Within HISS, the (110) face of FeCoPt4Ni4 (space group P4mm) (5.6 Å thick) (remark: doubtful: the cells may be in different spin or electronic states, so their differences needn't come from the stated change) is found to have a work function Φ of 4.8 eV.
A sheet of CoO2 was studied in GGA-PBEsol, where its work function Φ equals 7.5 eV.
A (10-11)-oriented film of Mo2O3 (approximately 10 Å thick) was studied in r²SCAN, where its work function Φ equals 4.0 eV.
Within SOGGA, the (010) face of TiVO4 (space group Imm2) (7.5 Å thick) is found to have a work function Φ of 4.5 eV.
Within WC, the (100) face of MgLaCuGa2 (space group I-4m2) (4.3 Å thick) is found to have a work function Φ of 2.8 eV.
The (10-11) face of Au3In3Sn (space group R-3) (13.1 Å thick) was studied in GGA-PBEsol, where its work function Φ equals 4.2 eV.
The (100) face of Ti2Mo3 (space group C2/m) (12.7 Å thick) was studied in GGA-PBEsol, where its work function Φ equals 3.5 eV.
The (100) surface of D022 VPt3 (space group I4/mmm) (5.8 Å film) was studied in vdW-DF-cx, where its work function Φ equals 5.0 eV.
The (10-10) face of Hf2Si (space group P-62m) (6.3 Å thick) was studied in GGA-PBEsol, where its work function Φ equals 4.0 eV.
Within vdW-DF-C09, the (001) face of MnPd4 (space group I4/m) (5.9 Å thick) (remark: not the ground state; doubtful) is found to have a work function Φ of 4.9 eV.
Within HSE06, the (311) face of L12 Ni3Fe (5.3 Å thick) (remark: doubtful: the run may have ended in a false, metastable or unconverged electronic or spin state) is found to have a work function Φ of 4.3 eV.
Within GGA-PBEsol, the (001) face of Ta3Mo (space group Imma) (9.2 Å thick) is found to have a work function Φ of 4.9 eV.